DFT results

- a free-standing (001) film of 5 cation layers cut from rutile (P42/mnm) SnO2, bare: r2SCAN+rVV10 (remark: not checked against measurements; the k-mesh can miss a band edge) χ (bulk CBM, two-surface average) 4.96 eV
- a free-standing (111) film of 5 cation layers cut from polar orthorhombic (Pca21) HfO2, polar axis c, with 1 H2O taken up on each face per 45 Å² cell: one-shot HSE06 on r2SCAN+rVV10 orbitals and geometries (remark: not checked against measurements; sensitive to the arrangement of H; the k-mesh can miss a band edge) electron affinity χ of the positively poled surface, referenced to the bulk conduction band minimum 0.82 eV, electron affinity χ of the negatively poled surface, referenced to the bulk conduction band minimum 2.87 eV
- a free-standing (-101) film of 12 cation layers cut from monoclinic (P21/c) ZrO2, bare: r2SCAN+rVV10 (remark: not checked against measurements; the k-mesh can miss a band edge) χ (bulk CBM, two-surface average) 2.40 eV
- a free-standing (001) film of 7 cation layers cut from brookite (Pbca) TiO2, indexed on a 9.2 × 5.4 × 5.1 Å cell, bare: one-shot HSE06 on r2SCAN+rVV10 orbitals and geometries (remark: not checked against measurements; one-shot gaps come out too wide in this compound; the k-mesh can miss a band edge) χ (bulk CBM, two-surface average) 3.94 eV
- a free-standing (010) film of 6 cation layers cut from antipolar orthorhombic (Pbca) Hf0.5Zr0.5O2, indexed on a 10.0 × 5.2 × 5.1 Å cell, Hf and Zr in alternate planes, in-plane lattice relaxed, with areas as cut, bare: r2SCAN+rVV10 (remark: not checked against measurements; the k-mesh can miss a band edge) E_vac − E_CBM(bulk) at the surface with the higher vacuum level 4.64 eV, EA (bulk band edge, lower-vacuum-level surface) 3.80 eV
- free-standing α-Al2O3(01-12) slab (corundum, R-3c) with 8 cation layers, planes indexed using lattice constants 4.8, 4.8, 13.0 Å, after adsorption of 1 HCl on each face of the 24 Å² cell: r2SCAN+rVV10 (remark: not checked against measurements; sensitive to the arrangement of H; the k-mesh can miss a band edge) χ (bulk CBM, two-surface average) 1.92 eV
- a free-standing (0001) film of 4 cation layers cut from wurtzite (P63mc) GaN, 2×2 cell, with 3 × (OH⁻ added on the positive face and H⁺ added on the negative face) per 35 Å² cell: one-shot HSE06 on r2SCAN+rVV10 orbitals and geometries (remark: not checked against measurements; sensitive to the arrangement of H; the k-mesh can miss a band edge) electron affinity χ of the positively poled surface, referenced to the bulk conduction band minimum 2.41 eV, electron affinity χ of the negatively poled surface, referenced to the bulk conduction band minimum 1.72 eV
- c-CeO2(110) (fluorite, Fm-3m, free-standing slab, 8 cation layers), NH groups replacing surface oxygen one for one, 2 per 42 Å² on each face: HSE06 on r2SCAN+rVV10 geometries (remark: not checked against measurements; sensitive to the arrangement of H; the k-mesh can miss a band edge) χ (bulk CBM, two-surface average) 2.71 eV